Simulation summary

Formula; Symmetry; System; Functional; Result; observed
MoSi2-type Zr2Pd; -; -; PBEsol; bulk modulus 135 GPa; -
CPb3; Pm; -; PBEsol; mean distance from the Pb site to its first shell of neighbours 2.931 Å; -
rock-salt CaSe; -; P = 0.5 GPa; PW91; mean electron effective mass 0.40 electron masses; -
KLaBiTaO6; P4mm; -; PBEsol; hole mass (harmonic mean over directions) 0.778 m_e; -
cubic diamond (C); -; (001) in-plane biaxial strain of -1.5%; PBE; "hole mass (harmonic mean over directions) 0.338 m_e; energy relative to the unstrained cell 9.679 meV/atom; mean in-plane stress, positive in tension -18.19 GPa"; C (diamond, Fd-3m): hole mass 1.1 m_e (single crystal, effective mass from Hall data, natural p-type, Hall measurements)
Te3O4; Pmmm; P = 8 GPa; PBE+D3; volume 19.7 Å³ per atom; -
Mg3ZnO4; Pm-3m; -; LDA; energy relative to the P3m1 structure -100.1 meV/atom; -
Si2CO6; C2; -2.4% strain applied along the [010] axis; PBE+D3; hole mass (harmonic mean over directions) 3.074 m_e; -